Simulation summary

Task: estimate the HSE06 + spin-orbit coupling result for electron carriers in Zr₂Pt₂AlSb (zirconium platinum aluminum antimonide) (I-42d, No. 122).
Answer: Seebeck coefficient at 600 K (doping 1e+18 per cm³) -666 μV/K, Seebeck coefficient at 600 K (doping 1e+19 per cm³) -468 μV/K, Seebeck coefficient at 600 K (doping 1e+20 per cm³) -276 μV/K and Seebeck coefficient at 600 K (doping 1e+21 per cm³) -107 μV/K